First-principles data

Rb2KAsCl3F3 (Fmm2) | DFT (r2SCAN) | E_form: -2.16 eV atom⁻¹
Rb4MoSe4 (#215) | DFT-PBE | E_form: -0.82 eV atom⁻¹
In2Ga3As4Sb (#8) | RPBE (remark: doubtful: it includes the strain energy of another functional's geometry) | E_form: -0.22 eV atom⁻¹
Ni2Cu5 (#166) | PET-OMat-S (machine-learned potential) | E_form: 0.00 eV atom⁻¹
CsErS4 (P4/nbm) | DFT (r2SCAN) (remark: not the ground state; doubtful: it includes the strain energy of another functional's geometry) | E_form: -1.45 eV atom⁻¹
L10 NiFe (P4/mmm) | revPBE (remark: doubtful: it includes the strain energy of another functional's geometry) | E_form: -0.07 eV atom⁻¹
Bi4Sb2STe8 (#12), two-dimensional (2D) nanosheet, 1-layer | r²SCAN+rVV10 | E_form: -0.18 eV atom⁻¹
YInAl6O12 (P1) | DFT (r2SCAN) | E_form: -3.09 eV atom⁻¹